DFT results

formula; space group; system; theory; remark; emission linewidth at 300 K for electron capture by the +2 charge state [eV]
MgLa2GeO6; R-3; Ni-on-Mg substitution; r2SCAN with HSE06 band edges; further charges may be stable; 0.65